Computed values

LiSbO2 (P3m1), under an applied pressure of 2 GPa; PET-MAD-S 1.6+D3(BJ) (machine-learned potential) (remark: doubtful: it relaxed to a cell whose proportions differ from the given one's by over 8%); average volume per atom 15.2 Å^3/atom
ordered AlP0.5As0.5 (R3m); PET-OMat-S+D3(BJ) (machine-learned potential); ΔE_f -0.49 eV per atom
MgCdHg2Se4 (Pmm2); PET-MAD-S 1.6 (machine-learned potential); bulk modulus B_0 47 GPa
AgCrHfS4 (P2/m), +1.6% axial strain along [100] at fixed cross-section; PBEsol; average nearest-neighbour interatomic distance 2.465 Å; shortest bond length from Hf to its first coordination sphere 2.514 Å; largest Hf–ligand distance in the first coordination shell 2.523 Å
α-NaMnO2 (C2/m); r2SCAN (remark: not the ground state); average distance from the Mn site to its 6 nearest neighbors 2.090 Å
CoPdSi2 (P2_1), -4.5% biaxial (001) strain at constant perpendicular cell length; PBE; DOS within ~0.2 eV of E_F 0.367 states/eV per atom
LiH (Fm-3m); PBE; static dielectric constant 14.7; vs observed: static permittivity 13.2 (298 K, lithium-6 isotope)
PtCoCuAl (P4mm), same cell size and shape as TiCoCuAl; r2SCAN; computed band gap E_g 0.00 eV
YSc2AlN4 (I4/mmm), uniaxial [100] strain of +2%; PET-OMat-S (machine-learned potential); average volume per atom 11.9 Å^3/atom
rocksalt NaBr, +2.4% biaxial (001) strain at constant perpendicular cell length; HSE06@PBE; computed E_g (direct) 5.024 eV; vs observed: unstrained NaBr (Fm-3m): band gap 7.4 eV
FePd (P6_3/mmc); PBE; lowest Γ-point phonon frequency excluding acoustic modes (imaginary reported as negative) 66.50 cm^-1
KLaTi2O6 (P4/mmm); LDA; average volume per atom 11.5 Å^3/atom